{"formula": "Ir2CoCr13", "sg": "P4/mmm", "xc": "DFT-PBEsol", "remark": "doubtful", "mass per unit volume [g/cc]": 9.939, "mean nearest-neighbour distance [Å]": 2.437, "lattice constant a [Å]": 5.727, "c [Å]": 5.701, "mean first-shell distance at the Cr site [Å]": 2.594}
{"formula": "GaLiK2F6", "sg": "Fm-3m", "case": "under 5 GPa", "xc": "DFT-HSE06", "computed band gap Eg [eV]": 9.3}
{"formula": "Al3S4", "sg": "C2/m", "xc": "DFT-HSE06", "DOS within ~0.2 eV of EF [states/eV per atom]": 0.126}
{"formula": "PtAg3", "sg": "I4/mmm", "xc": "DFT-HSE06", "elastic constant C13 [GPa]": 111.2, "elastic constant C33 [GPa]": 145.4, "elastic constant C44 [GPa]": 61.24, "Poisson's ratio (Voigt–Reuss–Hill average)": 0.358, "longitudinal acoustic velocity (polycrystalline average) [km s⁻¹]": 3.675, "vt (polycrystal) [km s⁻¹]": 1.728}
{"formula": "VZrHfS6", "sg": "R3", "case": "constrained to the HfZrVSe6 lattice", "xc": "SCAN+rVV10", "DOS within ~0.2 eV of EF [states/eV per atom]": 0.397, "spin polarisation of the electronic states near the Fermi level [%]": 94.71, "largest local spin magnetic moment μ_spin [μ_B]": 1.231}
{"formula": "SnKAs", "sg": "P63mc", "case": "+1% (10-10) biaxial strain", "xc": "DFT-r2SCAN", "CBM effective mass [m₀]": 0.11}
{"formula": "Ga2Np", "sg": "Fd-3m", "xc": "DFT-PBEsol", "remark": "without LO-TO splitting", "highest-frequency Γ mode without LO–TO splitting [cm-1]": 268}
{"formula": "NbSr3N3", "sg": "Cmcm", "xc": "DFT-r2SCAN", "computed minimum direct band gap [eV]": 1.403}
{"formula": "C10H6Br2AgI4N2", "sg": "P-1", "xc": "r²SCAN+D3(BJ)", "DOS within ~0.4 eV of EF [states/eV per atom]": 0.113}
{"formula": "PtCa2O4", "sg": "Cmmm", "case": "under 6 GPa", "xc": "DFT-r2SCAN", "CBM effective mass [m₀]": 1.16}
{"formula": "CdNiCe", "sg": "P-62m", "xc": "DFT-r2SCAN", "atomic volume [Å³/atom]": 20}
{"formula": "Co6NiRu", "sg": "Pmm2", "xc": "DFT-PBEsol", "atomic volume [Å³/atom]": 11}